Computed values

La2Tc3O9 (P-3c1) / hybrid DFT (HSE06) / volume: 12.8 Å³ per atom